r²SCAN predicts that an O atom (bonded to 2 Ga and 1 Zn; 3.86 Å from the defect) at an O vacancy holding one H (charge +1; as H on metal; the missing O was bonded to 1 In, 1 Ga and 1 Zn; nearest metals Zn at 1.9 Å, In at 2.2 Å, Zn at 2.7 Å, Ga at 2.9 Å and In at 3.2 Å) in underdense amorphous InGaZnO4 of density 5.24 g/cm³ (remark: such values missed their lab check; a learned potential made the glass) has a ¹⁷O QCC (C_Q) of 4.89 MHz and an asymmetry parameter of the nuclear quadrupole interaction of 0.42.